Simulation summary

Crystal; Method; Remark; Singlet TS enthalpy relative to isolated reactants (T = 298 K) [kJ/mol]
bimolecular oxidative-addition reaction between Ru(CO)4(g) and Si2H6(g) producing Ru(SiH3)2(CO)4(g); PBE0-D3(BJ)//ωB97X-D3(BJ); the same calculation in ωB97M-V missed its lab check on activation energies; -24.5